{"formula": "rutile (TiO2)", "case": "magnesium-for-titanium substitution adjacent to an oxygen vacancy defect, charge +1, spin 1/2, about C1 symmetry, nucleus: Ti with 6 O at 1.82 to 2.24 Å, 2.24 Å from the atom with the most spin", "xc": "r2SCAN on HSE06 geometries", "remark": "this charge is never the stable one; in a test radical the isotropic part was over 25% off the all-electron value", "isotropic ⁴⁷Ti hyperfine coupling a [MHz]": 2.77, "axial ⁴⁷Ti hyperfine coupling b (A∥ = a + 2b) [MHz]": -0.13}